{"formula": "amorphous Al2O3 with 7.2 OH per nm²", "case": "reaction MoF6 → MoF5* + F* at a full inhibitor layer of ethanol (bound by EtOH + OH* → C2H5O* + H2O; 5.4 per nm²), less one molecule per cell,, 1.11 nm² cell, gas at 10 Pa", "xc": "transition-state theory on r2SCAN+rVV10", "remark": "not checked against measurements; one patch of a glass that a learned potential made; other bonds change too; the product can fall back, so it assumes a further step that takes 1 s; the slab has a lower form; with estimated vibrations", "log10 of net reaction events per site per second at 250 °C, disregarding competing reactions": -6.3, "log10 of net reaction events per site per second at 400 °C, disregarding competing reactions": -6.1, "log10 of net reaction events per site per second at 550 °C, disregarding competing reactions": -7.3}
{"formula": "aqueous conversion of [Co(NH3)4(H2O)2]²⁺ (octahedral, quartet) to [Co(NH3)4]²⁺ (tetrahedral, quartet)", "case": "balanced with H2O(l)", "xc": "ωB97M-V/SMD//B3LYP-D4 with no outer waters", "remark": "not checked against measurements", "standard Gibbs free energy change at 25 °C [kJ mol⁻¹]": -1.7}
{"formula": "bare bixbyite In2O3(111)", "case": "O atom (in ClMoO2; bonded to Mo, and to In of the surface; one of 2 alike) of reacted MoO2Cl2 (split into ClMoO2 (on In and O) and Cl (on In)), coverage 0.56 per nm²", "xc": "r2SCAN on r2SCAN+rVV10 geometries", "remark": "other products may be lower", "Bader atomic charge q(O) in the electronic ground state [e]": -0.95, "Bader atomic charge q(O) in the core-hole final state, hole charge counted [e]": -0.62, "adsorbate's uptake of Bader electrons in response to core ionisation (overstates the charge transfer)": 0.35}
{"formula": "amorphous HfSiO4", "case": "one H2O molecule, at one cell's bottleneck, centred 1.93 Å from the nearest atom of the undisturbed glass, closest contact H to O 1.71 Å, at the transition state", "xc": "r2SCAN+rVV10", "remark": "a learned potential made the glass; for the intact gas, which may also react with the glass; the gas only turns or shifts at the saddle; the barrier is only a lower bound for its path", "molecular Bader charge [e]": 0.03, "largest bond distance within the molecule [angstrom]": 0.996, "maximum atomic displacement of the glass [angstrom]": 0.63, "host strain energy [eV]": 1.00}
{"formula": "isolated C⁰–In⁰ atom pair", "case": "lowest-energy state found, with respect to the isolated atoms", "xc": "scalar-relativistic LDA", "remark": "not checked against measurements", "potential energy of interaction with the atoms 0.15 Å apart [eV]": 9669.2, "potential energy of interaction with the atoms 0.2 Å apart [eV]": 5668.6, "potential energy of interaction with the atoms 0.25 Å apart [eV]": 3546.5, "potential energy of interaction with the atoms 0.3 Å apart [eV]": 2321.7, "potential energy of interaction with the atoms 0.35 Å apart [eV]": 1590.8, "potential energy of interaction with the atoms 0.4 Å apart [eV]": 1137.0}
{"formula": "Si-I", "case": "O_{i}-S_{Si} associate, q = +1, point group C1", "xc": "HSE06 at r2SCAN's lattice", "mean bond length d_O–Si from the defect O to its 2 nearest Si atoms (64-atom host supercell, 1×1×1 k-mesh) [angstrom]": 1.616, "mean bond length d_S–Si from the defect S to its 2 nearest Si atoms (64-atom host supercell, 1×1×1 k-mesh) [angstrom]": 2.275}
{"formula": "bcc Mo Σ7(321)[-111] symmetric tilt GB with Ta solute", "case": "segregant areal density 1.08 nm^-2", "xc": "RPBE", "remark": "the same calculation in r2SCAN missed its lab check", "minimum segregation energy over all sites, relative to the most stable bulk Mo site (negative if bound) [eV]": -0.16}
{"formula": "a-SiOₓ (x = 1.75, Si40O70 model)", "case": "one H2 molecule, min.-energy site, 1 cell, d(center–nearest atom) = 3.08 Å in pristine glass, min. contact d(H···O) = 2.73 Å", "xc": "PBE0-D3(BJ) on r2SCAN+rVV10 geometries", "remark": "not checked against measurements; the glass is a bond-switching model", "dissolution energy (referenced to the free gas, negative if favorable) [eV]": -0.16}
{"formula": "isolated Fe atom on defective free-standing ML InSe (one V_Se, upper face)", "case": "at the energy maximum along the penetration reaction coordinate", "xc": "r2SCAN+rVV10", "height above the mid-plane of the sheet [angstrom]": -1.47, "net Bader charge of Fe [e]": 0.48, "Hirshfeld moment on Fe [μB]": 2.67, "N↑ − N↓ [μB]": 2, "nearest-neighbour Fe–Se distance [angstrom]": 2.46, "nearest-neighbour Fe–In distance [angstrom]": 2.56}
{"formula": "gaseous SiHBr", "case": "name: bromosilylene", "xc": "binary-encounter-Bethe (BEB) theory on Hartree-Fock orbitals with an ωB97M-V threshold", "remark": "not checked against measurements", "total electron ionization (EI) cross-section maximum [Å²]": 8.19, "electron energy at the ionization cross section maximum [eV]": 56}
{"formula": "adsorbed Nb(CH3)2 + adsorbed H → adsorbed Nb(CH3) + adsorbed CH4 on Si-terminated NbSi2(10-12)", "xc": "harmonic transition-state theory on RPBE//rev-vdW-DF2", "remark": "the surface itself rearranges; the saddle is only one stage's, and another may be higher; the path may not begin at the reactant's pose; DFT didn't follow the whole path", "log10 of the reverse rate coefficient in s⁻¹ per surface site at 300 °C, for unit coverages of the reacting species": -4.2}
{"formula": "OH-terminated α-cristobalite SiO2(101) bearing 4.9 single Si–OH groups per square nanometer", "case": "surface O atom (bonded to Si, and to Hf of the adsorbate; 0.3 Å below the adsorbate-free surface's top heavy atom) beside the adsorbed product of the step O-HfCl3* + N2H4 → O-HfCl2(NHNH2)* + HCl (earlier: HfCl4 binds at O-H and loses Cl as HCl), surface coverage 0.61 nm⁻²", "xc": "r2SCAN ΔSCF on r2SCAN+rVV10 geometries", "remark": "its lab check passed, but had no case like this; the product may have lower forms", "O 1s core ionization energy (relative to the vacuum level of the surface with no adsorbate, calibrated using one experimental peak) [eV]": 536.96, "O 1s BE shift from the substrate signal [eV]": -1.01, "ΔBE_initial(O 1s) vs. substrate peak [eV]": -0.39, "O 1s final-state shift vs. the substrate line [eV]": -0.62}
{"formula": "t-phase ZrO2 (P42/nmc) with 6.25% Sc (cation-site basis) and 1.56% compensating O vacancies (O-site basis)", "case": "in-plane lattice fixed to the polar phase's (001) plane at -2% biaxial strain, most stable orientation of this phase, one Zr30Sc2O63 special quasirandom structure", "xc": "r2SCAN+rVV10", "mean BEC of Sc [e]": 4.00, "mean BEC of Zr [e]": 5.44, "mean BEC of O [e]": -2.72}
{"formula": "gaseous H3PO3", "case": "name: phosphonic acid", "xc": "ωB97M-V//ωB97X-D3(BJ)", "IP_vert [eV]": 11.48}
{"formula": "amorphous HfO2 with 6.7 OH per nm²", "case": "reaction benzotriazole → C6H4N3* + H* (by N-H scission), 1.19 nm² cell", "xc": "r2SCAN+rVV10", "remark": "this method missed its lab check on barriers; one patch of a glass that a learned potential made", "E_a from the adsorbed state [eV]": 0.12, "TS energy relative to separated reactants [eV]": -1.49}
{"formula": "clean Si(001)-2×1, strained by +3.0% in its plane", "case": "reaction Ge (adatom) + Si (top layer) → Ge (top layer) + Si (adatom) (an adatom's exchange into the top layer), 2.51 nm² cell", "xc": "HSE06-D3(BJ)//r2SCAN+rVV10", "remark": "not checked against measurements; a bare dimer is flat rather than buckled in some state; on this stretched face a flat dimer may be lower", "reaction energy [eV]": 0.65, "best-site reaction energy to the product, among the sites sampled [eV]": 0.38}
{"formula": "amorphous InGaZnO4 of low density (4.75 g/cm³)", "case": "O atom (bonded to 1 In, 1 Ga and 1 Zn; 3.97 Å from the defect) at interstitial H (charge -1; as a hydroxyl; nearest metals Ga at 2.3 Å, Zn at 2.5 Å, Ga at 2.7 Å, Ga at 2.8 Å and Zn at 3.0 Å)", "xc": "LAK on r2SCAN geometries", "remark": "such values missed their lab check; a learned potential made the glass; it may ionize in a larger cell; metals trap two of the electrons, and in HSE06 such forms are almost never as stable as charge +1; includes a lasting rearrangement of the glass", "oxygen-17 quadrupolar coupling C_Q [MHz]": 4.68}
{"formula": "the reaction SiClN(CH3)2* → N(CH3)2* + SiCl* on Si-terminated hexagonal MoSi2(10-11)", "xc": "RPBE//rev-vdW-DF2", "remark": "the surface itself rearranges", "barrier height from the adsorbed reactant to the transition state [eV]": 0.35}
{"formula": "single Ca adatom on a free-standing pristine 1H-MoTe2 monolayer", "case": "adsorption site, 63-atom periodic sheet", "xc": "HSE06+rVV10 on r2SCAN+rVV10 geometries", "E_HOMO vs. vacuum level on the side with the atom [eV]": -3.74, "lowest unoccupied level relative to vacuum on the atom side [eV]": -3.29}
{"formula": "gaseous SeHCl", "case": "name: chlorohydridoselenium", "xc": "ωB97X-D3(BJ)", "zero point energy (ZPE) [eV]": 0.232}
{"formula": "B-substituted wurtzite Al0.67Sc0.33N (16.7% cation-site substitution)", "case": "(0001) epitaxial film, +3% biaxial strain, alloy modeled by one Al24Sc16B8N48 SQS", "xc": "r2SCAN+rVV10", "Bader charge of Al (average) [e]": 2.49, "Bader charge of Sc (average) [e]": 1.90, "Bader charge of B (average) [e]": 2.25, "Bader charge of N (average) [e]": -2.26}
{"formula": "the gas-phase reaction InMe2(OiPr) + NH3 → InMe2(NH2) + iPrOH", "xc": "PBE0-D3(BJ)", "modulus of the imaginary harmonic frequency of the transition structure [cm^-1]": 942, "N···H separation in the TS structure for the bond undergoing scission [angstrom]": 1.340, "In···O separation in the TS structure for the bond undergoing scission [angstrom]": 2.251, "internuclear distance of the partially formed O-H bond in the activated complex [angstrom]": 1.176, "internuclear distance of the partially formed In-N bond in the activated complex [angstrom]": 2.202}
{"formula": "AlN(10-10) (clean surface)", "case": "N atom (in C6H18HfN3; bonded to 2 C and Hf) of the adsorbed product of the step Hf(NMe2)4 → Hf(NMe2)3* + NMe2*, surface coverage 1.08 nm⁻²", "xc": "HSE06 ΔSCF on r2SCAN+rVV10 geometries", "remark": "its lab check passed, but had no case like this; the product may have lower forms", "N 1s core ionization energy (relative to the vacuum level of the surface with no adsorbate, calibrated using one experimental peak) [eV]": 402.98, "N 1s BE shift from the substrate signal [eV]": 1.86}
{"formula": "RuAl(110) (clean surface)", "case": "surface Al atom (bonded to 6 Ru and 3 Al, and to S of the adsorbate; level with the adsorbate-free surface's top heavy atom) beside intact adsorbed COS, surface coverage 1.00 nm⁻²", "xc": "RPBE ΔSCF on r2SCAN+rVV10 geometries", "remark": "its lab check passed, but had no case like this; its calibration, in a metal, may not carry over; at best metastable, as a reacted form is lower", "BE(Al 2p3/2) relative to the Fermi edge with single-line experimental calibration [eV]": 72.21}
{"formula": "(110)-oriented germanium in which every top surface atom carries one H atom", "case": "etch step (*Ge)(*GeH)2GeH + MeOH(g) → (*Ge)(*GeH)2Ge(OCH3) + H2(g) (MeOH replacing H), computational cell spanning 1.36 nm² in the surface plane", "xc": "rev-vdW-DF2//r2SCAN+rVV10", "remark": "r2SCAN+rVV10 missed its lab check on barriers", "energy barrier from the adsorbed reactants to the transition state [eV]": 1.59, "barrier height relative to the separated reactants [eV]": 1.37, "reverse barrier from the adsorbed products [eV]": 1.64, "effective activation energy E_a,eff (largest rise from any state to any subsequent state, desorption included) [eV]": 1.59}
{"formula": "Gd- and Ta-codoped o-ZrO2 (Pca2₁), Gd at 6.25% and Ta at 6.25% of the cation sublattice", "case": "zero stress, single Zr28Gd2Ta2O64 SQS, single domain, axis 1 ∥ long axis, axis 3 ∥ P (fluorite reference)", "xc": "DFT-PBEsol", "remark": "not checked against measurements", "piezoelectric stress coefficient e33 [C m⁻²]": -1.62, "piezoelectric stress coefficient e31 [C m⁻²]": -1.66, "piezoelectric stress coefficient e32 [C m⁻²]": -1.77, "piezoelectric stress coefficient e15 [C m⁻²]": -0.25, "piezoelectric stress coefficient e24 [C m⁻²]": 0.82}
{"formula": "pyridine adsorbed on bare Al(111)", "case": "coverage 0.91 per nm², intact", "xc": "vdW-DF2", "shortest bond from adsorbate N to surface Al [angstrom]": 2.09}
{"formula": "cubic Cu", "sg": "Fm-3m", "case": "I bound to a monovacancy", "xc": "r2SCAN+rVV10 on rescaled r2SCAN geometries", "remark": "not checked against measurements; the small cell strains the interstitial, raising its energy", "base-10 logarithm of the number of vacancies per host atom needed to bind half of the iodine atoms at 100 °C": -63.3, "base-10 logarithm of the number of vacancies per host atom needed to bind half of the iodine atoms at 400 °C": -34.5, "base-10 logarithm of the number of vacancies per host atom needed to bind half of the iodine atoms at 800 °C": -21.2}
{"formula": "CH2CHCH adsorbed on the Co(0001) surface", "xc": "r2SCAN+rVV10//rev-vdW-DF2", "remark": "the same calculation in rev-vdW-DF2 missed its lab check", "reaction energy of formation from gaseous CH4 and gaseous H2 [eV]": 2.65}
{"formula": "tetragonal WSi2", "sg": "I4/mmm", "case": "Cu impurity, chemical potentials bounded by the elemental phases or spontaneous vacancy formation, competing compounds not considered", "xc": "RPBE on r2SCAN geometries", "remark": "not checked against measurements; may not be converged with the cell's size; this route is in doubt", "equilibrium activation energy for diffusion by the interstitial mechanism, relative to its most stable site (W-rich limit) [eV]": 5.85, "equilibrium activation energy for diffusion by the interstitial mechanism, relative to its most stable site (Si-rich limit) [eV]": 5.40}
{"formula": "polar orthorhombic (Pca21) HfO2 with Gd on 12.5% of the cation sites and Nb on 12.5% of the cation sites", "case": "stress-free, one quasi-random Hf24Gd4Nb4O64 cell, uniform polarization reversal with the polar and spacer layers swapping roles", "xc": "DFT-PBEsol", "remark": "the same calculation in r2SCAN+rVV10 missed its lab check; real films switch at far lower fields", "homogeneous-switching coercive field from the path's steepest slope, forward [MV/cm]": 9.2, "ideal coercive field from the steepest point of the switching energy profile, backward [MV/cm]": 12.9}
{"formula": "O⁺ + Ge + 2e⁻ channel in the electron ionization of gas-phase GeO", "xc": "CCSD(T)//ωB97X-D3(BJ)", "remark": "not checked against measurements; an atom's spin-orbit lowering may be too small", "thermochemical threshold at 0 K [eV]": 20.30}